First-principles data

| Compound | Case | Method | Remark | Result |
|---|---|---|---|---|
| GaN(0001)/Al₀.₅Ga₀.₅N heterostructure with Al₀.₅Ga₀.₅N pseudomorphic to GaN | Al₀.₅Ga₀.₅N/N-polar GaN (0001̄) interface, interface 2 | r2SCAN | the alloy is an ordered stand-in; not checked against measurements | conduction band offset (CBM of Al0.5Ga0.5N less that of GaN) 0.65 eV |
| a stack of pseudomorphic In0.5Ga0.5P on GaAs(001) | interface 1 | TASK | the alloy is an ordered stand-in; not checked against measurements | conduction band offset (CBM of In0.5Ga0.5P less that of GaAs) 0.23 eV |
| ML SnSe₂ atop polar ML CuInP₂Se₆ | commensurate √3×√3/1×1 stack, 30° relative rotation, matching strain applied to the polar layer, its dipole moment directed away from SnSe₂, which faces its copper-free side | r2SCAN+rVV10 | not checked against measurements | conduction band offset (SnSe2's edge minus the polar layer's) -0.068 eV; conduction band edge of SnSe2 relative to the vacuum below the polar layer -4.755 eV |
| a stack of pseudomorphic In0.5Al0.5As on In0.5Ga0.5As(001) | interface 1 | HISS | the alloy is an ordered stand-in; not checked against measurements | conduction band offset (CBM of In0.5Al0.5As less that of In0.5Ga0.5As) 0.63 eV |
| a stack of pseudomorphic Al0.25Ga0.75As on GaAs(001) | interface 2 | r2SCAN | the alloy is an ordered stand-in; not checked against measurements | conduction band offset (CBM of Al0.25Ga0.75As less that of GaAs) 0.21 eV |
| stack of pseudomorphic Si on Si0.75Ge0.25(001) | interface (2) | HISS | not checked against measurements | conduction band offset (CBM of Si less that of Si0.75Ge0.25) -0.19 eV |
| 1L-MoS₂ on polar 1L α-In₂Se₃ | √7×√7 on 2×2 cells, rotated by 19°, the polar layer strained to fit, the polar layer's dipole towards MoS2, which lies on its fourfold side | rev-vdW-DF2 with spin-orbit coupling | not checked against measurements | conduction band offset (MoS2's edge minus the polar layer's) 0.372 eV; conduction band edge of MoS2 relative to the vacuum below the polar layer -5.457 eV |
| GaN(0001)/Al₀.₂₅Ga₀.₇₅N heterostructure with Al₀.₂₅Ga₀.₇₅N pseudomorphic to GaN | Al₀.₂₅Ga₀.₇₅N/N-polar GaN (0001̄) interface, interface 2 | HISS | the alloy is an ordered stand-in; not checked against measurements | conduction band offset (CBM of Al0.25Ga0.75N less that of GaN) 0.30 eV |
| monolayer GaSe-type GaTe on a polar monolayer of α-In2Se3 | 1×1 on 1×1 cells, the polar layer strained to fit, the polar layer's dipole towards GaSe-type GaTe, which lies on its fourfold side | r2SCAN+rVV10 | not checked against measurements | conduction band offset (GaSe-type GaTe's edge minus the polar layer's) 0.281 eV; conduction band edge of GaSe-type GaTe relative to the vacuum below the polar layer -5.215 eV |
| a stack of pseudomorphic AlAs on GaAs(001) | interface 1 | HISS | not checked against measurements | conduction band offset (CBM of AlAs less that of GaAs) 0.10 eV |
| ML MoS₂ atop polar ML CuInP₂Se₆ | 2×2 overlayer on a 1×1 polar substrate strained to fit, Cu side up, substrate P↑ (toward MoS₂) | rev-vdW-DF2 | not checked against measurements | conduction band offset (MoS2's edge minus the polar layer's) 0.089 eV; conduction band edge of MoS2 relative to the vacuum below the polar layer -4.622 eV |
| polar α-In₂Se₃-type monolayer Al₂Te₃ covered with a monolayer of InSe | (1×1) on (1×1), polar sheet strained to be commensurate, its out-of-plane polarisation away from the InSe stacked on its six-fold coordinated side | rev-vdW-DF2 with spin-orbit coupling | not checked against measurements | conduction band offset (InSe's edge minus the polar layer's) 0.227 eV; conduction band edge of InSe relative to the vacuum below the polar layer -3.314 eV |